Computed values

formula, space group, case, functional, remark, result
TaNiAgAl intermetallic, "F-43m, no. 216", "cobalt substitutional on nickel, on 1 of 8 sublattice sites", DFT (PBEsol), -, substitution energy E_sub -0.03 eV
SiGe5C4, "Cm, no. 8", -, GFN1-xTB (tight binding), -, mean atomic volume 14.1 Å³/atom
Ca4MgSe5, R-3m, "neutral Mg-on-Ca antisite (site 2 of 2), 30-atom cell, from the pure elements", HSE06 hybrid DFT, doubtful: it includes the strain energy of another functional's geometry, energy of formation 1.80 eV
La4Ti2Zn2Bi3AsO4, "Fmm2, no. 42", -, r2SCAN meta-GGA, -, density of states within about 0.4 eV of the Fermi energy 0.532 states/eV per atom
Fe3Ni4Ga intermetallic, "I4/mmm, no. 139", "neutral vacant gallium site, 32-site supercell, all Δμ = 0 relative to the elemental phases", PET-OMat-S (machine-learned potential), -, energy of formation 2.06 eV
Y3TaO7, P-1, -, DD-r2SCANH, -, computed largest eigenvalue gap in the neighborhood of the Fermi level 6.272 eV; computed HOMO-LUMO gap 6.272 eV
sodium magnesium antimonide (NaMgSb), "P4/nmm, no. 129", "(100) surface, d_slab = 11.5 Å", r2SCAN+D4, -, ionization potential 4.35 eV
IrRhPd intermetallic, "P-3m1, no. 164", "(10-10) surface, d_slab = 7.0 Å", BEEF-vdW, -, density of states within about 0.2 eV of the Fermi energy 1.552 states/eV per atom
lanthanum indium oxide (La5In3O), "Fmmm, no. 69", -, SOGGA, -, density of states within about 0.4 eV of the Fermi energy 1.082 states/eV per atom
copper cadmium aluminum sulfide (CuCdAlS3), "Cm, no. 8", -, DFT (PBEsol), without LO-TO splitting, ω_max(Γ) 462 1/cm
RbNa2Bi intermetallic, "Fm-3m, no. 225", "(110) surface, d_slab = 14.1 Å", HSE06 hybrid DFT, -, computed bandgap 0.26 eV
barium aluminum telluride (BaAl2Te4), "P4/nbm, no. 125", "(100) surface, d_slab = 16.9 Å", r2SCAN meta-GGA, -, ionization potential 5.76 eV
Hf3ZrN4, P-6m2, -, r2SCAN meta-GGA, -, unit-cell edge length a 3.146 Å; c 10.87 Å
KBr3 (potassium tribromide), "R-3m, no. 166", "selenium substitutional on bromine (2-fold site), on 1 of 24 sublattice sites", r2SCAN meta-GGA, -, total spin magnetic moment of the cell 1 Bohr magnetons; max. atomic spin moment m_s 0.571 Bohr magnetons
Y2ScRh3 intermetallic, "P4/mmm, no. 123", "(101) surface, d_slab = 9.4 Å", r2SCAN meta-GGA, doubtful, density of states within about 0.2 eV of the Fermi energy 0.525 states/eV per atom
BaSrSO, "I-4m2, no. 119", -, DFT-LDA, -, CBM effective mass 0.44 m₀